* Zn₃Au₂Pu in P6/mmm, No. 191: r2SCAN N(EF) 1.04 per eV per atom
* Cu₅Te₂S₂ in C2/m, No. 12: r2SCAN atomic volume 19.5 Å³/atom
* CdBr2 in R-3m: r2SCAN+rVV10 bulk modulus B0 21 GPa
* LiTiSn(PO4)3 in R3c: r2SCAN formation energy relative to the convex hull 7 meV per atom, cohesive energy 5.50 eV/atom, theoretical density 3.37 g/cm3, DFT+SOC formation energy -2.510 eV/atom